Simulation summary

At the evGW0@r2SCAN level, MgPbSn$_{2}$Te$_{4}$ (P2/m) shows a calculated band-gap energy of 0.26 eV.
At the HISS level, Be$_{2}$SnPbPAs$_{3}$ (P1) shows a calculated band-gap energy of 0.79 eV.
At the BLYP level, PtAg (P6$_{3}$/mmc) shows a calculated band-gap energy of 0.00 eV.
According to HSE03, Sc$_{4}$PSe$_{3}$ (Pm-3m) has a calculated band-gap energy of 0.00 eV.
According to HSE06, Ba$_{3}$BeN$_{2}$Se (P4/mmm) has a calculated band-gap energy of 0.80 eV.
At the HSE06 level, VIrSi (F-43m) shows a calculated band-gap energy of 1.18 eV.
At the evGW0@r2SCAN level, ordered Cd$_{0.25}$Hg$_{0.25}$Zn$_{0.5}$S (Cm) (uniaxial strain ε = -1.5% along [010]) shows a calculated band-gap energy of 2.14 eV.
At the LDA level, Hf$_{2}$CdN (Cmcm) shows a calculated band-gap energy of 0.00 eV.
According to QSGW, 4H-germanium (uniaxial strain ε = -0.8% along [11-20]) (remark: doubtful) has a calculated band-gap energy of 0.69 eV.
According to HSE06, RhNiCuGa (F-43m) has a calculated band-gap energy of 0.00 eV.
According to r2SCAN, karelianite (vanadium sesquioxide) (-3% biaxial (10-10) strain at constant perpendicular cell length) has a calculated band-gap energy of 0.00 eV. In the lab, unstrained V2O3 (monoclinic, C2/c) shows an optical gap of 0.66 eV (low-temperature insulating phase).
At the HSE06 level, antifluorite lithium telluride (Fm-3m) shows a calculated band-gap energy of 3.18 eV.